Q: What does harmonic transition-state theory on optB88-vdW//rev-vdW-DF2 give for the elementary step Ir(acac)3* → Ir(CH3C(O)CC(CH3)O)(acac)2* + H* on Ir(211) with 4.4 Al nm⁻² preadsorbed (1.82 nm² cell, acac: acetylacetonate) (remark: the same calculation in rev-vdW-DF2 missed its lab check on clean surfaces' barriers; may be too fast, as any rise to the separated fragments isn't counted)?
A: The log10 k_fwd (s⁻¹) at 200 °C is 11.1, the log10 k_fwd (s⁻¹) at 300 °C is 11.6, the log10 k_fwd (s⁻¹) at 400 °C is 12.0 and the common logarithm of the reaction probability per molecule striking the surface from the gas at 300 °C is 0.0.

Task: estimate the r²SCAN result for B on Si's site next to Cl on C's site in 4H-SiC (P63mc) (in its lowest form at each charge) (remark: not checked against measurements).
Answer: lowest principal value of the force dipole tensor at defect charge q = 0 (positive when it dilates the crystal) 2.5 eV, intermediate eigenvalue of the elastic dipole tensor in charge state 0 (positive for lattice expansion) 7.4 eV and maximum eigenvalue of the elastic dipole tensor P_ij for q = 0 (positive = expansive) 13.1 eV

Q: What does transition-state theory on r2SCAN+rVV10 give for the reaction Si-O-H* + Ti(OMe)4 → Si-O-Ti(OMe)3* + MeOH (next cycle's ligand exchange; following O-H* + SiCl4 → O-SiCl3* + HCl and then O-SiCl3* + H2O → O-SiCl2(OH)* + HCl and then O-SiCl2(OH)* + H2O → O-SiCl(OH)2* + HCl and then O-SiCl(OH)2* + H2O → O-Si(OH)3* + HCl; the grafted Si is bonded to one O of the surface) on α-cristobalite SiO2(101) at a hydroxyl coverage of 4.9 nm⁻² (one OH per silanol Si) (in-plane supercell area of 1.63 nm²) (remark: this method missed its lab check on barriers; the products lie above the transition state)?
A: The log10 of the first-order rate constant in s⁻¹ for barrier crossing from the adsorbed state at 100 °C is 10.3, the log10 of the first-order rate constant in s⁻¹ for barrier crossing from the adsorbed state at 200 °C is 10.9, the log10 of the first-order rate constant in s⁻¹ for barrier crossing from the adsorbed state at 300 °C is 11.2 and the log10 of the first-order rate constant in s⁻¹ for barrier crossing from the adsorbed state at 400 °C is 11.5.

Task: estimate the r²SCAN result for a V_O filled by one H in amorphous Sn-Zn-O, Sn:Zn = 1:2 (Fermi level at E_c, μ referenced to ½E[O2] and ½E[H2]) (remark: a learned potential made the glass; not checked against measurements).
Answer: root-mean-square deviation of the formation energy from its site average, charge +1 0.28 eV